First-principles data

We ran r²SCAN on La3Mg3Ni2 [C2/m] and found that its modulus of rigidity is 21 GPa and its Young's modulus is 54 GPa.

We ran r²SCAN on Sr2Ni5Cu12 [R-3m] and found that its modulus of rigidity is 55 GPa and its Young's modulus is 142 GPa.

We ran r2SCAN+U on CsCeMnO3 [Cmcm] and found that its modulus of rigidity is 16 GPa and its Young's modulus is 44 GPa.

When Sc3PtGe3 [C2/m] is calculated with r²SCAN, the modulus of rigidity is 58 GPa and the Young's modulus is 149 GPa.

When KMgSb [P4/nmm] is calculated with r2SCAN+rVV10, the modulus of rigidity is 16 GPa and the Young's modulus is 41 GPa.

We ran r²SCAN on ZrMnFe [Amm2] and found that its modulus of rigidity is 76 GPa and its Young's modulus is 185 GPa.

When Mn3FeSi4 [R3] is calculated with r²SCAN, the modulus of rigidity is 113 GPa and the Young's modulus is 282 GPa.

We ran r2SCAN+rVV10 on Magnéli phase V5O9 and found that its modulus of rigidity is 98 GPa and its Young's modulus is 255 GPa.